Computed values

We ran DFT-LDA on GaS in R-3m (+3.38% shear strain between [1-100] and [0001]) and found that its E(ε) − E(0) is 0.769 meV/atom and its shear stress component is 0.321 GPa.
We ran r2SCAN+rVV10 on ordered Hf₀.₇₅Ti₀.₂₅Se₁.₂₅Te₀.₇₅ in P3m1 (at 8 GPa) and found that its volume per atom is 22.6 Å^3/atom.
We ran HSE on HfAs in R3m and found that its theoretical bandgap energy is 0.00 eV.
We ran r²SCAN on GeIr₂PY in I4mm and found that its ΔEf is -0.93 eV per atom.
When Mo₃RuW₂ in P4/mmm is calculated with HSE, the ΔEf is 0.13 eV per atom.
We ran MACE-MPA-0 (machine-learned potential) on Heusler Co₂GaMn in Fm-3m (+1.6% uniaxial strain along [110]) and found that its wavenumber of the lowest-lying optical phonon at the Brillouin zone centre (negative if imaginary) is 198.1 cm⁻¹.
We ran GGA-PBEsol on SeTe₂Zn₃ in I-4m2 and found that its wavenumber of the lowest-lying optical phonon at the Brillouin zone centre (negative if imaginary) is 53.12 cm⁻¹.
When TiSHI in R3m is calculated with DFT-LDA, the wavenumber of the lowest-lying optical phonon at the Brillouin zone centre (negative if imaginary) is 139.2 cm⁻¹.
We ran r²SCAN on CoIr₄Ni in P4/mmm (remark: without LO-TO splitting) and found that its highest phonon wavenumber at q = 0 (without LO–TO splitting) is 252 cm⁻¹.
We ran r²SCAN on ordered Cd₀.₅Hg₀.₅Se₀.₇₅Te₀.₂₅ in P3m1 (remark: without LO-TO splitting) and found that its highest phonon wavenumber at q = 0 (without LO–TO splitting) is 187 cm⁻¹.
When InPd₂Pt in P4/mmm is calculated with PET-OMAD-S (machine-learned potential), the volume per atom is 15.7 Å^3/atom.
We ran r²SCAN on CuAl5 in C2/m and found that its λ is 0.443 and its electron mean free path (EMFP) at room temperature is 13.89 nm.